Computed values

Calculations on an O atom (bonded to 1 Ga and 3 Zn at 1.80 to 2.11 Å) in non-crystalline Ga-Zn oxide of metal composition Ga:Zn = 2:1 (defect-free, melt-quenched sample 2) with HSE06 on r2SCAN geometries (remark: such values missed their lab check; a learned potential made the glass) yield a quadrupole coupling C_Q of ¹⁷O of -5.21 MHz.

Calculations on HfCl4 adsorbed on a full inhibitor layer of ethanol (bound by EtOH + OH* → C2H5O* + H2O; 5.9 per nm²), less one molecule per cell, on a-HfO$_{2}$ slab with 6.7 surface OH per nm² (1.19 nm² supercell, gas pressure 10 Pa) with transition-state theory on HSE06-D3(BJ)//r2SCAN+rVV10 (remark: not checked against measurements; it binds more strongly between the inhibitors; one patch of a glass that a learned potential made; rates may be too high at low temperature; with estimated vibrations) yield a log10 of the equilibrium fractional coverage by the intact molecule, ignoring reactions (250 °C) of -5.6.

Calculations on a C atom (in C12H11Mo; bonded to 2 C and Mo, and to 2 Mo of the surface) of reacted Mo(C6H6)2 (split into C12H11Mo (on Mo) and H (on Mo)) on bare Mo(110) (coverage 0.89 per nm²) with r2SCAN+rVV10 (remark: other products may be lower) yield a shortest bond length C-C of 1.44 Å, a longest bond length C-C of 1.45 Å, a bond length C-Mo of 2.36 Å, a shortest bond length C-Mo (to the surface) of 2.18 Å, a longest bond length C-Mo (to the surface) of 2.63 Å and a height above the adsorbate-free surface's top heavy atom of 2.0 Å.

Calculations on the reaction Co(tmeda)Cl2* → Co(tmeda)Cl* + Cl* on Co/Si-terminated CoSi(100) (tmeda: tetramethylethylenediamine) with optB88-vdW//rev-vdW-DF2 (remark: the same calculation in rev-vdW-DF2 missed its lab check; the top lies below the separated reactants or products) yield an activation barrier from the adsorbed reactant of 0.13 eV and an energy of the transition state relative to the gas-phase reactant of -3.52 eV.

With r2SCAN+rVV10, we obtain for a C atom (bonded to H, 2 C and Pt) of intact adsorbed Pt(MeCp)Me3 on pristine TiN(100) (coverage 0.86 × 10¹⁴ cm⁻²) (remark: partly dissociated, with a bond stretched by over 18%) a bond length C-H of 1.10 Å, a shortest bond length C-C of 1.46 Å, a longest bond length C-C of 1.47 Å, a bond length C-Pt of 2.19 Å and a height above the adsorbate-free surface's top heavy atom of 3.2 Å.

With transition-state theory with Eckart tunneling on CCSD(T)//ωB97X-D3(BJ), we obtain for the gas-phase reaction HCl + Si(OH)(OSiH3)3 → H2O + SiCl(OSiH3)3 (second reactant: a molecular model of a lone silanol; surface modeled: silica) (remark: not checked against measurements) a log10 of the rate constant in cm³ molecule⁻¹ s⁻¹ (100 °C, high-pressure limit) of -28.5, a log10 of the rate constant in cm³ molecule⁻¹ s⁻¹ (200 °C, high-pressure limit) of -25.5, a log10 of the rate constant in cm³ molecule⁻¹ s⁻¹ (300 °C, high-pressure limit) of -23.6 and a log10 of the rate constant in cm³ molecule⁻¹ s⁻¹ (400 °C, high-pressure limit) of -22.1.

Calculations on an O atom (bonded to C, and to Al of the surface; one of 2 alike) of intact adsorbed CO2 on pristine NiAl(110) (coverage 1.08 × 10¹⁴ cm⁻²) with PBEsol ΔSCF on r2SCAN+rVV10 geometries (remark: its lab check passed, but had no case like this; at best metastable, as a reacted form is lower) yield a core-level O 1s binding energy (from the Fermi level, calibrated to one measured line) of 531.23 eV.

With r2SCAN+rVV10, we obtain for cubic (zinc blende) AlN with 4.17% cation substitution by Ca and 4.17% anion substitution by O (zero stress, one Al$_{46}$Ca$_{2}$N$_{46}$O$_{2}$ special quasirandom structure (SQS)) a mean Bader charge of Al of 2.49 e, a mean Bader charge of Ca of 1.43 e, a mean Bader charge of N of -2.48 e and a mean Bader charge of O of -1.74 e.